Bi3In5S12 in No. 12, N-on-S substitution, site multiplicity 4, Wyckoff letter i, coordinates 0.19, 0, 0.35 by r2SCAN with HSE06 band edges -> (-1/+3) transition level above the valence band 0.86 eV, (-1/+3) transition level below the conduction band 1.23 eV
alpha-Ca3Al2N4, (001) surface, terminated by N over Ca, from the bulk band edges by HSE -> ionisation energy 3.87 eV
La2Cu2O5 in Pbam, (111) surface, ending in O (out of LaCuO) over La, Cu, O, O, LaCu (out of LaCuO) and O, from the bulk band edges by r²SCAN -> CBM depth below vacuum 3.99 eV
α-aluminium oxide in No. 167, Cu in an interstitial position neighboring a C-on-O substitution by HSE (remark: the host may rearrange around C_O–Cu_i(-3); a level of C_O–Cu_i may be missing) -> metastable (-3/-2) triple acceptor level above the valence band 7.43 eV, metastable (-3/-2) triple acceptor level below the conduction band 0.68 eV